O-adsorbed Al(100) (θ = 12.6 O/nm², initially adsorbate-free surface), A = 1.27 nm² per surface cell / r²SCAN+rVV10 (remark: a rebuilt layer, which a real surface needn't reach) / N$_{broken}$ (back bonds, per cell) 56
initially bare Cu(111), after adsorbing 13.7 H per nm², 0.66 nm² cell / r²SCAN+rVV10 / N$_{broken}$ (back bonds, per cell) 0.0
initially clean Si(100)-p(2×2) with buckled dimers after adsorption of 3.4 HCl molecules per nm², A = 1.18 nm² per surface cell / r²SCAN+rVV10 / N$_{broken}$ (back bonds, per cell) 0.0
OH-covered m-HfO$_{2}$(001) with 7.6 nm⁻² bridge-bonded OH, after one-for-one F-for-OH exchange of 0.9 OH nm⁻², A = 1.05 nm² per surface cell / r²SCAN+rVV10 / N$_{broken}$ (back bonds, per cell) 0.0
AlN(10-10), with one NH2 on each top Al and one H on each top N, after adsorbing 1.1 HF per nm², A = 0.93 nm² per surface cell / r²SCAN+rVV10 / N$_{broken}$ (back bonds, per cell) 0.0
a rearranged form of amorphous SiO2 with OH, after replacing 2.8 OH per nm² by Cl, 1.45 nm² cell / r²SCAN+rVV10 (remark: a rebuilt layer, which a real surface needn't reach; one patch of a glass that a learned potential made) / N$_{broken}$ (back bonds, per cell) 2
bromine-exchanged hydroxylated α-Al$_{2}$O$_{3}$(0001) (15.3 bridging OH nm⁻², 5.1 nm⁻² of them replaced by Br), A = 1.37 nm² per surface cell / r²SCAN+rVV10 (remark: a rebuilt layer, which a real surface needn't reach) / N$_{broken}$ (back bonds, per cell) 6
initially bare β-Si3N4(10-10), after adsorbing 4.5 Cl per nm², 1.32 nm² cell / r²SCAN+rVV10 (remark: a rebuilt layer, which a real surface needn't reach) / N$_{broken}$ (back bonds, per cell) 3
Cl-adsorbed Mo(110) (θ = 3.6 Cl/nm², initially adsorbate-free surface), A = 0.84 nm² per surface cell / r²SCAN+rVV10 / N$_{broken}$ (back bonds, per cell) 0.0
Si$_{0.5}$Ge$_{0.5}$(100)-(2×1), initially with one H on each dimer atom, in which 0.8 H per nm² have been swapped for F, A = 1.23 nm² per surface cell / r²SCAN+rVV10 (remark: one random arrangement of the alloy) / N$_{broken}$ (back bonds, per cell) 0.0
H/β-Ga$_{2}$O$_{3}$(010) (reconstructed, no other adsorbates, H coverage 10.2 nm⁻²), A = 1.37 nm² per surface cell / r²SCAN+rVV10 (remark: a rebuilt layer, which a real surface needn't reach) / N$_{broken}$ (back bonds, per cell) 14